DFT results

At the HSEsol level, the (010) surface of CsLiCdO2 in P-1 (16.9 Å film) shows a calculated bandgap energy of 2.61 eV.
According to r2SCAN, V<sub>Cl</sub><sup>×</sup> (site 3 of 3) in MnKCl<sub>3</sub> in P-1 (30-atom supercell, referenced to the pure elements) (remark: doubtful: the run may have ended in a false, metastable or unconverged electronic or spin state) has a formation energy of 4.33 eV.
According to vdW-DF3-opt2, Ga<sub>Si</sub> (site 1 of 2) in Ge<sub>3</sub>Si<sub>2</sub>C in P3m1 (sublattice concentration 1/18) (remark: doubtful: it includes the strain energy of another functional's geometry) has a substitutional energy of 0.14 eV.
According to PET-OMat-S (machine-learned potential), W<sub>Nb</sub> in AuNb in Cmme (sublattice concentration 1/16) has a substitutional energy of 0.65 eV.
At the PBEsol level, FeN2 in Pnnm shows an average DOS within approximately ±0.4 eV of the Fermi level of 0.880 states/eV per atom, a spin polarization ratio near the Fermi energy of -9.17 %, an isotropic shear modulus μ (Hill approximation) of 217.8 GPa, an E<sub>VRH</sub> of 533.0 GPa, a largest local magnetic moment (spin contribution) of 0.068 μB and a Poisson's ratio (Voigt–Reuss–Hill average) of 0.224.
At the r2SCAN+rVV10 level, SnCu<sub>2</sub>MgSe<sub>4</sub> in Pmn2<sub>1</sub> shows an average electron effective mass of 0.08 m₀.
According to HSE06, Sc<sub>Zr</sub> in Zn<sub>2</sub>Ir<sub>4</sub>ZrHf in P4/mmm (sublattice concentration 1/4) (remark: doubtful) has an average DOS within approximately ±0.4 eV of the Fermi level of 0.124 states/eV per atom.
According to rVV10, a nanosheet of In<sub>2</sub>SSe<sub>2</sub> in C2/m (2 monolayers) has a calculated bandgap energy of 1.02 eV.
At the WC level, a neutral Al vacancy (4-fold site) in InAl2B3N6 in Cm (36-atom cell) (remark: doubtful: the moment doesn't fit the electron count, so bands are partly filled on this k-mesh) shows a net spin magnetization integrated over the cell of 1.974 μB and a largest local magnetic moment (spin contribution) of 0.202 μB.
According to LAK, AuRhSr<sub>4</sub> in P4/mmm has an average DOS within approximately ±0.4 eV of the Fermi level of 0.370 states/eV per atom.
At the HISS level, the (1 0 0) face of BaCuCrAs2 in I-4m2, #119 (slab thickness = 4.1 Å) (remark: doubtful) shows a calculated bandgap energy of 0.61 eV.
At the r2SCAN level, V<sub>In</sub><sup>×</sup> (site 6 of 6) in In<sub>6</sub>N<sub>3</sub>PAs<sub>2</sub> in Cm (36-atom host supercell) shows a calculated energy gap between occupied and unoccupied states of 0.000 eV.